tetragonal Ni3Pd (I4/mmm), in the Pt3Pd lattice by SCAN → average DOS within approximately ±0.2 eV of the Fermi level 1.297 states/eV per atom, mean Fermi speed 2.427 10⁵ m/s, spin polarisation of the electronic states near the Fermi level -77.95 %, highest spin magnetic moment among all atomic sites 1.036 Bohr magnetons
monoclinic CaCu2Sn2 (C2/m) by HSE06 hybrid DFT → average DOS within approximately ±0.2 eV of the Fermi level 0.280 states/eV per atom
trigonal Sc3Zn2Ga (P-3m1), biaxially strained by +0.8% in the (0001) plane by HSE06 hybrid DFT → average DOS within approximately ±0.2 eV of the Fermi level 0.506 states/eV per atom, energy relative to the unstrained structure 1.678 meV per atom, mean in-plane stress σ∥ (positive = tensile) 1.616 GPa
trigonal AgCu3Al2 (P3m1) by DFT-LDA → average DOS within approximately ±0.2 eV of the Fermi level 0.308 states/eV per atom
trigonal SrMgZn2Ge2 (P-3m1), biaxially strained by -0.8% in the (0001) plane by r2SCAN meta-GGA → average DOS within approximately ±0.2 eV of the Fermi level 0.114 states/eV per atom, energy relative to the unstrained structure 1.452 meV per atom, mean in-plane stress σ∥ (positive = tensile) -1.417 GPa
orthorhombic NiP (Cmcm) by DFT (PBEsol) → average DOS within approximately ±0.2 eV of the Fermi level 0.408 states/eV per atom, mean Fermi speed 6.365 10⁵ m/s
tetragonal AlZr2Ti (P4/mmm) by OFR2 → average DOS within approximately ±0.2 eV of the Fermi level 1.064 states/eV per atom, mean Fermi speed 3.239 10⁵ m/s
hexagonal TiPdGe (P-62m), biaxially strained by +3.6% in the (0001) plane by rSCAN → average DOS within approximately ±0.2 eV of the Fermi level 0.374 states/eV per atom
tetragonal ordered Ta2.5Nb0.5C2 (P4/m), pressurized to 6 GPa by LDA+SOC → average DOS within approximately ±0.2 eV of the Fermi level 0.407 states/eV per atom
L12 Pt3Ni (Pm-3m) by HSE06 hybrid DFT (remark: doubtful: the run may have ended in a false, metastable or unconverged electronic or spin state) → average DOS within approximately ±0.2 eV of the Fermi level 0.744 states/eV per atom, spin polarisation of the electronic states near the Fermi level -43.38 %, highest spin magnetic moment among all atomic sites 1.328 Bohr magnetons
CaMn2Sn2 (I4/mmm), on the lattice of BaMn2Sn2 by DFT (PBEsol) → average DOS within approximately ±0.2 eV of the Fermi level 0.449 states/eV per atom, highest spin magnetic moment among all atomic sites 3.655 Bohr magnetons
cubic PdIn (Pm-3m), biaxially strained by -1% in the (111) plane by r2SCAN+rVV10 → average DOS within approximately ±0.2 eV of the Fermi level 0.305 states/eV per atom, mean Fermi speed 11.27 10⁵ m/s, energy relative to the unstrained structure 2.197 meV per atom, mean in-plane stress σ∥ (positive = tensile) -2.336 GPa